vdW-DF-cx gives the (110) surface of δ′-Ti2N (space group I41/amd) (4.4 Å film) a density of states within about 0.2 eV of the Fermi level of 1.318 states/eV per atom.
r2SCAN+D3(BJ) predicts that a two-dimensional structure of tetragonal SnCuO2 (space group P4mm) (thickness 1 layer) has a density of states within about 0.2 eV of the Fermi level of 0.211 states/eV per atom.
LDA gives rocksalt LaSe (space group Fm-3m) a density of states within about 0.2 eV of the Fermi level of 0.575 states/eV per atom and a mean Fermi velocity of 7.075 10⁵ m/s.
PBE gives orthorhombic TaNb2CN2 (space group Immm) a density of states within about 0.2 eV of the Fermi level of 0.440 states/eV per atom.
PBE gives hexagonal Be(11-20) surface (space group P6_3/mmc) (slab thickness = 13.6 Å) a density of states within about 0.2 eV of the Fermi level of 0.083 states/eV per atom.
LDA gives a two-dimensional structure of rhombohedral Hg2AsI (space group R3m) (layer count 2) a density of states within about 0.2 eV of the Fermi level of 0.100 states/eV per atom.
r2SCAN gives the (110) surface of Ta (space group Im-3m) (4.7 Å film) a density of states within about 0.2 eV of the Fermi level of 1.510 states/eV per atom.
PBEsol gives beta-Hg(110) surface (space group I4/mmm) (slab thickness = 13.4 Å) a density of states within about 0.2 eV of the Fermi level of 0.233 states/eV per atom.
r2SCAN+rVV10+SOC gives rhombohedral B2CTe (space group R3m) a density of states within about 0.2 eV of the Fermi level of 0.204 states/eV per atom and a mean Fermi velocity of 7.180 10⁵ m/s.
PBE gives orthorhombic AuAg3(001) surface (space group Pmmn) (slab thickness = 10.0 Å) (remark: doubtful: the k-mesh, or the interpolation on it, may be too coarse) a density of states within about 0.2 eV of the Fermi level of 0.256 states/eV per atom.
PBE+D3(BJ) gives monoclinic HfSnSe4 (space group C2/m) a density of states within about 0.2 eV of the Fermi level of 0.236 states/eV per atom.
PBE predicts that L11 PtPd(11-20) surface (space group R-3m) (slab thickness = 8.4 Å) has a density of states within about 0.2 eV of the Fermi level of 2.057 states/eV per atom.